DFT results

Crystal & Case & Functional & Remark & Length of the B–O bond at the defect center in a supercell of 64 lattice sites with single-k-point sampling [angstrom] \\
\hline
gallium arsenide (GaAs) & O–B defect pair (O(As)–B(Ga)), q = +1, point group Cs & RPBE at r2SCAN's lattice & the structure may be metastable in r2SCAN & 1.338 \\